First-principles data

Formula, Space group, System, Theory, Result, experiment
BaZn₃Ga, #107, -, DFT-PBEsol, lowest q = 0 optical phonon frequency ν_opt (minus sign if imaginary) 59.31 cm-1, -
Ti₂MoPt, #225, -, DFT-PBEsol, lowest q = 0 optical phonon frequency ν_opt (minus sign if imaginary) 185.8 cm-1, -
27R-SiC, -, under uniaxial strain of -2% in the [0001] direction, DFT-r2SCAN, lowest q = 0 optical phonon frequency ν_opt (minus sign if imaginary) 104.4 cm-1; one-third of the trace of the high-frequency dielectric tensor 6.576; n∞ (orientational average) 2.564; birefringence (ne − no) 0.020, "unstrained SiC (3C, F-43m): electronic permittivity = 6.38 (infrared transmission); unstrained SiC (phase not stated): size of the birefringence = 0.043 (visible); unstrained SiC (β): refractive index = 2.63 (red light)"
Pt₂Cu₅Ni, #139, +1% isotropic strain within the (100) plane, EAM (force field), lowest q = 0 optical phonon frequency ν_opt (minus sign if imaginary) 58.48 cm-1, -
Sn₄S₅, #87, +1.2% isotropic strain within the (110) plane, DFT-r2SCAN, lowest q = 0 optical phonon frequency ν_opt (minus sign if imaginary) 38.61 cm-1, -
La₂AgIn₃, #156, under 1.5 GPa, PET-MAD-S 1.6 (machine-learned potential), lowest q = 0 optical phonon frequency ν_opt (minus sign if imaginary) 77.54 cm-1, -
Ni2Ga2Si, P-3m1, -, DFT-r2SCAN, lowest q = 0 optical phonon frequency ν_opt (minus sign if imaginary) 145.2 cm-1, -
Na₂CdSnS₄, #82, -, DFT-r2SCAN, lowest q = 0 optical phonon frequency ν_opt (minus sign if imaginary) 73.08 cm-1; one-third of the trace of the high-frequency dielectric tensor 4.150; n∞ (orientational average) 2.037; birefringence (ne − no) 0.033, -
Nb2VMn3, P4/mmm, +2% biaxial strain in the (110) plane, DFT-HSE06, lowest q = 0 optical phonon frequency ν_opt (minus sign if imaginary) 108.9 cm-1, -
BaV2PdO8, P-3, +1% biaxial strain in the (11-20) plane, DFT-PBEsol, lowest q = 0 optical phonon frequency ν_opt (minus sign if imaginary) 64.23 cm-1; one-third of the trace of the high-frequency dielectric tensor 5.662; n∞ (orientational average) 2.379, -
Sr₃FeCu₂O₆, #12, lattice parameters set to Ca₃FeCu₂O₆ values, PET-OMat-S (machine-learned potential), lowest q = 0 optical phonon frequency ν_opt (minus sign if imaginary) 115.7 cm-1, -
GeS₂, #72, lattice parameters set to SiS₂ values, r2SCAN+D3(BJ), lowest q = 0 optical phonon frequency ν_opt (minus sign if imaginary) 93.10 cm-1, -